DFT results

| Crystal | Case | Method | Remark | Integrated IR absorption intensity per cell, polarised along the surface normal [km/mol] |
|---|---|---|---|---|
| α-cristobalite SiO2(101) surface with 4.9 single silanol groups per nm² | band of the rock of CH3 bonded to N (the 3rd highest in wavenumber of 4 such; 2 modes per cell) at the reacting site after the step Hf-O-H* + SiH(NMe2)3 → Hf-O-SiH(NMe2)2* + HNMe2 (earlier: HfCl4 binds at O-H and loses Cl as HCl, then H2O replaces the grafted group's Cl with OH, releasing HCl (three times)), in-plane cell area of 1.6 nm² | rev-vdW-DF2 | not checked against measurements; the product may have lower forms | 0.1 |